Computed values

When CsNaCdS2 (cesium sodium cadmium sulfide) (space group I-4m2, No. 119) is calculated with r2SCAN meta-GGA, the hole mass (harmonic mean over directions) is 0.927 m_e.
When Ni2Ge (nickel germanide) (space group P63/mmc, No. 194) (+1% (11-20) biaxial strain, out-of-plane dimension fixed) is calculated with r2SCAN meta-GGA, the density of states within about 0.2 eV of the Fermi level is 0.601 states/eV per atom, the energy relative to the unstrained cell is 2.974 meV/atom and the mean in-plane stress, positive in tension is 3.894 GPa.
When ScGaAlN3 (space group Imm2) is calculated with DFT (PBEsol), the formation energy is -1.1 eV/atom.
We ran DFT (PBEsol) on the Cu-Au-Zn compound CuAu2Zn (space group P4mm, No. 99) and found that its volume is 15 Å³/atom.
When GaAl3As4 (gallium aluminum arsenide) (space group P-43m, No. 215) (under biaxial strain of -1.5% in the (001) plane) is calculated with r2SCAN meta-GGA (remark: without LO-TO splitting), the highest zone-center phonon frequency is 391 cm-1.
We ran SevenNet-l3i5 (machine-learned potential) on cubic Y2O3 (space group Ia-3) and found that its lowest optical phonon at the zone centre (negative if imaginary) is 104.4 cm⁻¹.
When Ga2AlP3 (gallium aluminum phosphide) (space group P3m1, No. 156) (under biaxial strain of -1% in the (0001) plane) is calculated with r2SCAN0, the calculated smallest direct gap is 3.920 eV.
When the La-Sc compound LaSc3 (space group Cmmm, No. 65) is calculated with HSE06 hybrid DFT, the lowest optical phonon at the zone centre (negative if imaginary) is 66.92 cm⁻¹.
We ran HSE06 hybrid DFT on Cu2GeSSe2 (space group Cmc21, No. 36) (under biaxial strain of -1.2% in the (010) plane) and found that its calculated band gap is 1.2 eV.
We ran PET-OMat-S+D3(BJ) (machine-learned potential) on Bi3S3O2 (space group I4/mmm, No. 139) (under biaxial strain of +2.4% in the (001) plane) and found that its lowest optical phonon at the zone centre (negative if imaginary) is 10.10 cm⁻¹.
We ran AM05 on Ca2CdO3 (calcium cadmium oxide) (space group Immm, No. 71) and found that its calculated smallest direct gap is 1.115 eV.
We ran HSE06 hybrid DFT on MgPtO3 (magnesium platinum oxide) (space group Cmcm, No. 63) and found that its calculated smallest direct gap is 3.680 eV and its hole mass (harmonic mean over directions) is 2.075 m_e.
We ran DFT (PBEsol) on Pd5PtGe3 (space group Amm2) and found that its bulk modulus is 186 GPa.
When the W-Pt compound W5Pt (space group Cmmm, No. 65) is calculated with DFT (PBEsol), the bulk modulus is 316 GPa.
We ran PBEsol+SOC on the Fe-Ni-Ga compound Fe2NiGa (space group F-43m, No. 216) and found that its density of states within about 0.2 eV of the Fermi level is 0.540 states/eV per atom, its largest spin moment on one atom is 2.603 μB and its largest orbital moment on one atom, in size is 0.054 μB.
When InAl2BP4 (space group P3m1, No. 156) is calculated with HISS, the calculated band gap is 1.2 eV.
We ran r2SCAN+D3(BJ) on OCl2 (space group I41/amd) and found that its lowest optical phonon at the zone centre (negative if imaginary) is 67.83 cm⁻¹.
We ran PET-OMat-S (machine-learned potential) on the Sr-Zr-Pt compound SrZrPt2 (space group P4/mmm, No. 123) (remark: without LO-TO splitting) and found that its highest zone-center phonon frequency is 181 cm-1.
Experimentally, AgNO3 (Pbca) has a refractive index of 1.744 (293 K). When AgNO3 (space group R-3c, No. 167) is calculated with r2SCAN meta-GGA, the lowest optical phonon at the zone centre (negative if imaginary) is -45.54 cm⁻¹, the mean electronic relative permittivity is 3.476, the long-wavelength refractive index (mean over directions) is 1.865 and the birefringence (extraordinary less ordinary index) is -0.383.
When WVS2Se2 (space group P-6m2) is calculated with HSE06+D3(BJ), the formation energy is -0.9 eV/atom.
When SnCd2Zn3Te6 (tin cadmium zinc telluride) (space group P3m1, No. 156) is calculated with mTASK, the hole mass (harmonic mean over directions) is 0.654 m_e.
We ran PBEsol+D3(BJ) on SiS (space group Cmc21, No. 36) and found that its volume is 20 Å³/atom.
When the Rh-Ga-Al compound Rh3Ga2Al (space group P4/mmm, No. 123) (keeping the Co3Ga2Al lattice) is calculated with PBEsol+SOC, the density of states within about 0.2 eV of the Fermi level is 0.272 states/eV per atom.
When PbCdSe2 (space group Pmc21) is calculated with DFT (PBEsol), the lowest optical phonon at the zone centre (negative if imaginary) is 13.23 cm⁻¹, the mean electronic relative permittivity is 8.271 and the long-wavelength refractive index (mean over directions) is 2.876.